DFT results

crystal; space group; functional; total magnetization from a noncollinear calculation [μB per formula unit]
cubic CuFeO₂; I2₁3; r2SCAN+U, by a search for non-collinear orders; 0.00
Mn3Ni; P63/mmc; r2SCAN, by a search for non-collinear orders; 0.00
tetragonal ZnCoMn₂O₄; I4̄2m; r2SCAN+U, by a search for non-collinear orders; 0.07
Cu2OsTaO6; R-3; r2SCAN+U, by a search for non-collinear orders; 0.00
rhombohedral Na₂Ti₇V₂TcO₂₂; R3̄; r2SCAN+U, by a search for non-collinear orders; 0.00
CuFeRh2O5; P-6m2; r2SCAN+U+rVV10, by a search for non-collinear orders; 0.00
MnFe6Sc4GaO18; P21/c; r2SCAN+U+rVV10, by a search for non-collinear orders; 2.96
MnFe6In4AlO18; P1; r2SCAN+U+rVV10, by a search for non-collinear orders; 0.00
Bi4Fe2O9; P1; r2SCAN+rVV10, by a search for non-collinear orders; 0.00
MgNiFeRuO6; R3; r2SCAN, by a search for non-collinear orders; 6.00
infinite-layer SrCuO2; P4/mmm; r2SCAN+U, by a search for non-collinear orders; 0.00
rhombohedral Ag₃Fe₃Sc₂O₃F₁₂; R32; r2SCAN, by a search for non-collinear orders; 0.00
trigonal MnAl₃PS₄; P3m1; r2SCAN+rVV10, by a search for non-collinear orders; 0.00
trigonal MgFe₃AlZrO₉; P3c1; r2SCAN, by a search for non-collinear orders; 0.00
trigonal TiV₂O₄; P3̄m1; r2SCAN+U, by a search for non-collinear orders; 0.00
tetragonal Cu₃SiO₄; I4̄2m; r2SCAN+U, by a search for non-collinear orders; 0.00